Task: estimate the optB88-vdW//r²SCAN+rVV10 result for the reaction HfCp2Me2 → Hf(C5H5)2Me* + Me* (HfCp2Me2 = bis(cyclopentadienyl)dimethylhafnium) at a full inhibitor layer of ethanol (bound by EtOH → C2H5O* + ½ H2; 6.7 per nm²) on clean (110) surface of tungsten (A = 1.48 nm² per cell) (remark: not checked against measurements; its electronic state is in doubt; the inhibitors move aside, over an unknown barrier).
Answer: TS energy relative to separated reactants 2.98 eV, reaction barrier from the adsorbed state 3.75 eV and transition-state destabilization by the inhibitor (positive if raised), inhibited minus uninhibited surface at their respective best sites 4.53 eV

Q: What does rev-vdW-DF2//r²SCAN+rVV10 give for the reaction O-H* + HfCp2Me2 → O-Hf(C5H5)2Me* + CH4 (HfCp2Me2 = bis(cyclopentadienyl)dimethylhafnium) at a full inhibitor layer of butanethiol (bound by BuSH + OH* → C4H9S* + H2O; 3.3 per nm²), less one molecule per cell, on amorphous HfO$_{2}$ surface with an OH density of 6.7 nm⁻² (A = 1.19 nm² per cell) (remark: not checked against measurements; one patch of a glass that a learned potential made; the top may be a constrained point on the way into the layer)?
A: The TS energy relative to separated reactants is -0.26 eV and the transition-state destabilization by the inhibitor (positive if raised), inhibited minus uninhibited surface at their respective best sites is 0.01 eV.

Q: What does r²SCAN on r²SCAN+rVV10 geometries give for the reaction Si-O + NH3 → Si-NH2 + H-O of one molecule with one Si-O bond in amorphous porous organosilicate (SiCOH) with a 2:3 molar ratio of methyl groups to silicon (Si$_{27}$C$_{18}$O$_{45}$H$_{54}$ structural model) (attack on Si bonded to 3 O and 1 C, cleaving one 1.64 Å bond to O that bridges 2 Si at 131°, site chosen for low TS energy) (remark: barely checked against measurements; the glass is a bond-switching model; probably about 0.2 eV too low, to judge by coupled cluster on molecules)?
A: The reaction barrier measured from the free molecule and the empty glass is 1.16 eV and the activation energy relative to the molecule's lowest-energy state next to the bond is 1.35 eV.

Q: What does PBE0-D3(BJ) on r²SCAN+rVV10 geometries give for the reaction Si-O + H2O → Si-OH + H-O of one molecule with one Si-O bond in Hf$_{2}$Si$_{2}$O$_{5}$N$_{2}$ (amorphous) (local geometry of one bond chosen for a low-lying saddle point: length 1.64 Å, target Si attached to 3 O and 1 N, departing O attached to 1 Si and 2 Hf at 90° and 138° relative to the bond) (remark: barely checked against measurements; a learned potential made the glass; other bonds change too; probably about 0.2 eV too low, to judge by coupled cluster on molecules; the search is unsure in glasses with a metal; the attacked bond doesn't fully break)?
A: The reaction barrier measured from the free molecule and the empty glass is -0.04 eV.

Q: What does PBE0-D3(BJ) on r²SCAN+rVV10 geometries give for the reaction Si-O + HCl → Si-Cl + H-O of one molecule with one Si-O bond in a-SiOC (9 at.% C, H-free, Si$_{42}$C$_{10}$O$_{64}$ supercell) (one representative site, d(Si–O) = 1.66 Å, ∠Si–O–Si = 129°, attacked Si bound to 3 O + 1 C, leaving O to 2 Si) (remark: barely checked against measurements; the glass is a bond-switching model; probably about 0.2 eV too low, to judge by coupled cluster on molecules)?
A: The reaction barrier measured from the free molecule and the empty glass is 1.73 eV and the activation energy relative to the molecule's lowest-energy state next to the bond is 2.17 eV.

Task: estimate the r²SCAN+rVV10 result for the reaction [C2H5O]* + Ru(tmm)(CO)3 → [C2H5O]Ru(tmm)(CO)2* + CO (Ru(tmm)(CO)3 = tricarbonyl(trimethylenemethane)ruthenium) at a full inhibitor layer of ethanol (bound by EtOH + OH* → C2H5O* + H2O; 5.6 per nm²) on Cu$_{2}$O(100) slab with 5.6 bridge-bonded OH per nm² (native Cu oxide model) (A = 1.43 nm² per cell) (remark: not checked against measurements; from a constrained structure, not a true saddle).
Answer: TS energy relative to separated reactants 3.44 eV and reaction barrier from the adsorbed state 3.84 eV

Task: estimate the ωB97M-V//r²SCAN+rVV10 result for the reaction [C2H4S2]H* + HfCl4 → [C2H4S2]HfCl3* + HCl at a full inhibitor layer of 1,2-ethanedithiol (bound by ethanedithiol + NH2* → C2H5S2* + NH3; 3.4 per nm²) on amorphous Si$_{3}$N$_{4}$ with 4.3×10¹⁴ cm⁻² NH$_{2}$ and 4.3×10¹⁴ cm⁻² NH (A = 1.16 nm² per cell) (remark: not checked against measurements; its edge-sharing tetrahedra may be unusually reactive; one patch of a glass that a learned potential made; the reference layer relaxed to a lower form; the slab has a lower form).
Answer: TS energy relative to separated reactants -0.13 eV, reaction barrier from the adsorbed state 1.19 eV, energy change of reaction from isolated reactants to adsorbed products -0.15 eV and ΔE, separated reactants → separated products 0.03 eV

Task: estimate the rev-vdW-DF2//r²SCAN+rVV10 result for the reaction O-H* + MoCl5 → O-MoCl4* + HCl at a full inhibitor layer of butanoic acid (bound by nPrCOOH + OH* → C4H7O2* + H2O; 4.5 per nm²) on amorphous Al$_{2}$O$_{3}$ surface with an OH density of 7.2 nm⁻² (A = 1.11 nm² per cell) (remark: not checked against measurements; from a constrained structure, not a true saddle; one patch of a glass that a learned potential made; the slab has a lower form).
Answer: TS energy relative to separated reactants 3.48 eV, reaction barrier from the adsorbed state 4.00 eV and transition-state destabilization by the inhibitor (positive if raised), inhibited minus uninhibited surface at their respective best sites 4.49 eV